Simulation summary

formula	symmetry	method	shear modulus [GPa]	Young's modulus [GPa]	Poisson ratio	density [g/cm³]	hydrostatic bulk modulus [GPa]	universal anisotropy index
C14H28Eu2N4O24	P-1	r2SCAN+rVV10	11.4	29.7	0.30	2.32	23.4	1.4